Calculated properties

| crystal | space group | method | bulk modulus [GPa] |
|---|---|---|---|
| monoclinic Ba2MgGa2P4 | C2/m, monoclinic | r2SCAN | 53 |
| tetragonal BaAg2Au2 | I4/mmm, tetragonal | r2SCAN | 64 |
| hexagonal LiMnBO3 | P-6, hexagonal | r2SCAN+U | 103 |
| cubic TiRhCuIn | F-43m, cubic | r2SCAN | 162 |